| Compound | Symmetry | Case | Functional | Result |
|---|---|---|---|---|
| moly disilicide | #139 | Cd_i diffusion | DFT (r2SCAN) | m_Cd, lowest-energy state 0 μ_B; ground-state relaxation volume 27.1 Å^3; shortest Cd-Si distance in the lowest-energy state 2.52 angstrom; shortest Cd-Mo distance in the lowest-energy state 2.69 angstrom |
| Ti5Si3 | P63/mcm | added Cd atom, having taken the site of one Si, which it pushed off | DFT (r2SCAN) | μ(Cd) 0 μ_B; relaxation volume 21.2 Å^3; d_min(Cd-Ti) 2.69 angstrom; d_min(Cd-Si) 2.97 angstrom |